Calculated properties

tantalum(IV) carbide (Fm-3m), Li diffusion via vacancies, substitutional on the Ta site, paired with V_Ta by optB86b-vdW on r2SCAN geometries (remark: not checked against measurements; the lowest pair isn't fully relaxed; may not be converged with the cell's size) → solute-vacancy binding energy (positive if they attract) -0.21 eV
NiAl (Pm-3m), Cu migration by the vacancy mechanism, on Ni's site, paired with a vacancy of Ni by optB86b-vdW on r2SCAN geometries (remark: not checked against measurements) → solute-vacancy binding energy (positive if they attract) 0.02 eV